With hybrid DFT (HSE06), we obtain for LaPdCuZn (R3m) (-2.4% biaxial strain in the (11-20) plane) a lowest optical phonon at the zone centre (negative if imaginary) of 81.59 cm⁻¹.